{"compound": "wurtzite AlN", "space_group": "P63mc", "system": "Pt on Al's site, net spin 1 μB at charge -2 and 0 μB at charge -3", "method": "DFT-r2SCAN", "remark": "such energies were too low in their lab check", "vertical emission energy for radiative capture of an electron by the defect in charge state -2 [eV]": 0.28, "vertical excitation energy from the defect level to the CBM, initial charge state -3 [eV]": 2.08, "vertical emission energy for radiative capture of a hole by the defect in charge state -3 [eV]": 2.82, "E_abs for hole photoemission to the valence band from q = -2 (vertical) [eV]": 4.63}
{"compound": "H-terminated Ge(111) (one H per top Ge) with 2.4 O per nm² adsorbed", "system": "removal of one surface atom as GeO(g), 1.25 nm² cell", "method": "HSE06//r²SCAN+rVV10", "remark": "not checked against measurements; an upper bound", "energy required for removal at the least strongly held site found, any ligands being taken from the surface [eV]": 4.30}
{"compound": "amorphous In-Ga-Zn oxide (In:Ga:Zn = 3:2:1)", "system": "O atom (bonded to 1 In, 1 Ga and 1 Zn; 2.71 Å from the defect) at an O vacancy holding one H (charge -1; as H on metal; the missing O was bonded to 2 In and 2 Ga; nearest metals Ga at 1.6 Å, In at 2.1 Å, Ga at 2.2 Å, In at 2.8 Å and Zn at 3.4 Å)", "method": "DFT-r2SCAN", "remark": "not checked against measurements; a learned potential made the glass; it may ionize in a larger cell; metals trap two of the electrons, and in HSE06 such forms are almost never as stable as charge +1; without the cell's charged background, about 0.2 eV higher per unit of positive charge; with the core hole its sign may differ", "initial-state O 1s core-level binding energy shift relative to the O average in the defect-free film [eV]": -0.14, "initial-state O 1s core-level shift (CLS) from the same atom's binding energy in the pristine structure [eV]": 0.03}
{"compound": "elementary step SiH4(ad) → SiH3(ad) + H(ad) on acac-modified Mo(110) (ligand density 2.3 nm⁻²)", "system": "1.75 nm² cell, acac: acetylacetonate", "method": "harmonic transition-state theory on r²SCAN+rVV10//rev-vdW-DF2", "remark": "the same calculation in rev-vdW-DF2 missed its lab check on clean surfaces' barriers; an adsorbed state may be short-lived; it may split as it lands; the layer has a lower arrangement that the search missed; no saddle, as the path falls straight to the products", "log10 of the forward rate coefficient in s⁻¹ at 200 °C": 12.1, "log10 of the forward rate coefficient in s⁻¹ at 300 °C": 12.2, "log10 of the forward rate coefficient in s⁻¹ at 400 °C": 12.3}